DFT results

Within DFT-PBEsol, the (10-10) facet of Ba2SrAu6 in P6/mmm (21.4-Å-thick slab) is found to have a surface formation energy of 0.76 J/m².

Within r2SCAN+SOC, a Zn substitutional on Pd in Nb2Pd4InGa in Pmmm (1 out of 16) (remark: doubtful: it includes the strain energy of another functional's geometry) is found to have a substitution energy of 0.87 eV.

Within DFT-PBEsol, the (010) facet of Pt2GeSi2 in P21/m (5.4-Å-thick slab) is found to have a density of states within about 0.2 eV of the Fermi energy of 0.394 states/eV per atom.

Within DFT-PBEsol, a B substitutional on Ge (site 1 of 9) in Ge9Si5 in Imm2 (1 out of 18) is found to have a lattice parameter a of 3.901 angstrom, a unit-cell edge length b of 3.916 angstrom, a lattice constant c of 38.62 angstrom, a mean dopant-site bond length (CN = 4) of 2.101 angstrom and a relative change in mean atomic volume of -3.593 %.

TaNb2W3 in P4/mmm was studied in DFT (LDA), where its density of states within about 0.2 eV of the Fermi energy equals 0.673 states/eV per atom.

Within HISS, the (100) facet of Y3GaSi3 in Imm2 (9.7-Å-thick slab) is found to have a vacuum work function of 3.76 eV.

PtSeTe in P3m1 was studied in r2SCAN+SOC, where its density of states within about 0.2 eV of the Fermi energy equals 0.311 states/eV per atom and its mean Fermi velocity ⟨vF⟩ equals 5.085 10⁵ m/s.

Within optB88-vdW, the (100) facet of TiIrAu in C2/m (8.7-Å-thick slab) (remark: doubtful: it includes the strain energy of another functional's geometry) is found to have a surface formation energy of 2.10 J/m².

Within DFT (LDA), Ba6ZnIn3Ge4 in C2 (remark: doubtful: it includes the strain energy of another functional's geometry) is found to have an enthalpy of formation of -0.58 eV/atom.

Within rVV10, a freestanding sheet of ZrSnS4 in P21/m (2-layer stack) is found to have a cleavage energy Ecl of 0.38 J/m².

Within DFT-r2SCAN, the neutral In vacancy (site 4 of 8) in In8N5As3 in P3m1 (supercell of 48 atoms) is found to have a mean radial displacement of the defect's first coordination shell (positive outward) of -0.490 angstrom and a maximum host-atom displacement of 0.548 angstrom.

Within DFT-PBEsol, a slab cut parallel to the (110) plane of GdCu2In (thickness ≈ 9 Å, Hf substituted for the outermost Gd) is found to have a total magnetic moment per atom of 0.89 μ_B/atom.